First-principles data

| Crystal | Case | Method | Remark | Effective correlation energy U for defect charge q = 0 [eV] |
|---|---|---|---|---|
| near-interface H_i at the GaN(0001)/pseudomorphic Al₀.₅Ga₀.₅N interface | 2.4 Å into the Al0.5Ga0.5N from interface 1, the Ga face, (0001), of GaN against Al0.5Ga0.5N, bonded to 1 N at charge +1, bonded to 2 Al + 1 Ga at charge -1 | HISS | one site in one model; its depth differs with its charge; the same calculation in HSE06 missed its lab check | -1.97 |